Simulation summary

- clean (100) facet of the cubic polymorph of TaN (distorted structure), Ti atom (bonded to 4 O, and to N of the surface) of intact adsorbed Ti(OiPr)4, coverage 0.65 per nm²: r²SCAN+rVV10 (remark: the thin slab distorts; the surface is metastable, as it has a lower form) shortest bond length Ti-O 2.02 Å, longest bond length Ti-O 2.12 Å, bond length Ti-N (to the surface) 2.00 Å, height above the adsorbate-free surface's top heavy atom 1.4 Å